{"formula": "orthorhombic Al2In2SbTe3", "sg": "Imm2, No. 44", "xc": "PET-MAD-S 1.6 (machine-learned potential)", "Voigt–Reuss–Hill shear modulus [GPa]": 30.46, "polycrystalline Young's modulus (Hill) [GPa]": 76.06, "maximum zone-centre vibrational frequency of the computational cell [cm⁻¹]": 235.0, "Poisson's ratio νH in the Hill approximation": 0.248, "isotropic aggregate VP [km s⁻¹]": 3.862, "aggregate shear-wave velocity VS [km s⁻¹]": 2.235}
{"formula": "rhombohedral Na2LiRh3S6", "sg": "R-3, No. 148", "xc": "PET-OMat-S (machine-learned potential)", "Voigt–Reuss–Hill shear modulus [GPa]": 33.53, "polycrystalline Young's modulus (Hill) [GPa]": 86.37, "maximum zone-centre vibrational frequency of the computational cell [cm⁻¹]": 338.9, "alloy formation enthalpy from the P-3m1 parent compounds LiRhS2 and NaRhS2 [meV per atom]": 13.91, "Poisson's ratio νH in the Hill approximation": 0.288, "isotropic aggregate VP [km s⁻¹]": 5.077}